crystal  space group  functional  result  observed
gallium(III) arsenide (GaAs)  -  DFT (PBEsol)  VRH shear modulus G 42.90 GPa; modulus of elasticity (Hill average) 106.7 GPa; elastic constant C11 108.8 GPa; elastic constant C12 49.30 GPa; elastic constant C44 54.80 GPa; polycrystalline Poisson's ratio ν (Hill average) 0.243  shear modulus 47 GPa (polycrystal, 298 K), Young's modulus 116 GPa, C11 118.8 GPa (single crystal, 298 K, adiabatic), C12 53.8 GPa (cubic, single crystal), C44 59.5 GPa (298 K), Poisson's ratio 0.24
orthorhombic TiWO5  Pmn21, #31  MACE-MPA-0 (machine-learned potential)  VRH shear modulus G 59.47 GPa; modulus of elasticity (Hill average) 157.2 GPa  -
rhombohedral ZrTiCS  R3m, #160  PET-MAD-S 1.6 (machine-learned potential)  VRH shear modulus G 109.1 GPa; modulus of elasticity (Hill average) 266.8 GPa; elastic constant C11 291.5 GPa; elastic constant C12 77.74 GPa; elastic constant C13 99.16 GPa; elastic constant C33 312.8 GPa  -
Si7Ge  P-43m  DFT (PBEsol)  VRH shear modulus G 60.23 GPa; modulus of elasticity (Hill average) 147.9 GPa; mixing enthalpy (reference states: Ge and Si, both in space group Fd-3m) 4.365 meV atom⁻¹; polycrystalline Poisson's ratio ν (Hill average) 0.228; theoretical Vickers hardness (Hv, empirical model) 9.095 GPa; speed of sound (longitudinal, polycrystalline) 7.887 km/s  -
monoclinic Hf2ZrIn3C6  P2/m, #10  PET-OMAD-S (machine-learned potential)  VRH shear modulus G 85.25 GPa; modulus of elasticity (Hill average) 220.6 GPa; highest Gamma-point phonon wavenumber of the calculated cell 611.4 cm^-1; mixing enthalpy with respect to P2/m ZrInC2 and P2/m HfInC2 -1.651 meV atom⁻¹  -
MgCdZn4S4Se2  C222  PET-OMat-S (machine-learned potential)  VRH shear modulus G 25.72 GPa; modulus of elasticity (Hill average) 67.35 GPa; highest Gamma-point phonon wavenumber of the calculated cell 349.3 cm^-1; mixing enthalpy with respect to I-4m2 MgZn2S2Se and I-4m2 CdZn2S2Se 0.120 meV atom⁻¹  -
orthorhombic Ta2NbGe6  C222, #21  MACE-MPA-0 (machine-learned potential)  VRH shear modulus G 116.3 GPa; modulus of elasticity (Hill average) 288.5 GPa; highest Gamma-point phonon wavenumber of the calculated cell 248.2 cm^-1; mixing enthalpy with respect to P3212 TaGe2 and P3212 NbGe2 -0.504 meV atom⁻¹  -
monoclinic Ti2GeO6  C2, #5  MACE-MPA-0 (machine-learned potential)  VRH shear modulus G 17.02 GPa; modulus of elasticity (Hill average) 39.47 GPa; highest Gamma-point phonon wavenumber of the calculated cell 882.3 cm^-1; mixing enthalpy with respect to P3121 GeO2 and P3121 TiO2 -7.791 meV atom⁻¹; polycrystalline Poisson's ratio ν (Hill average) 0.160; speed of sound (longitudinal, polycrystalline) 3.958 km/s  -
monoclinic Mg2CdZn3O6  Cm, #8  DFT (PBEsol)  VRH shear modulus G 36.39 GPa; modulus of elasticity (Hill average) 99.66 GPa; highest Gamma-point phonon wavenumber of the calculated cell 571.6 cm^-1; mixing enthalpy with respect to R3m MgZnO2 and R3m CdZnO2 -5.967 meV atom⁻¹; polycrystalline Poisson's ratio ν (Hill average) 0.369; speed of sound (longitudinal, polycrystalline) 5.902 km/s  -
orthorhombic In4Ga2P3Sb3  Pmm2, #25  DFT (PBEsol)  VRH shear modulus G 27.27 GPa; modulus of elasticity (Hill average) 70.31 GPa; polycrystalline Poisson's ratio ν (Hill average) 0.289; theoretical Vickers hardness (Hv, empirical model) 4.118 GPa  -
trigonal Ta3NbV2N6  P321, #150  PET-OMAD-S (machine-learned potential)  VRH shear modulus G 166.7 GPa; modulus of elasticity (Hill average) 420.6 GPa; elastic constant C11 476.7 GPa; elastic constant C12 226.4 GPa; elastic constant C13 150.7 GPa; elastic constant C33 639.9 GPa  -
L10 NiPd  P4/mmm, #123  PET-OMat-S (machine-learned potential)  VRH shear modulus G 65.74 GPa; modulus of elasticity (Hill average) 175.3 GPa; elastic constant C11 267.0 GPa; elastic constant C12 106.7 GPa; elastic constant C13 154.4 GPa; elastic constant C33 211.2 GPa  -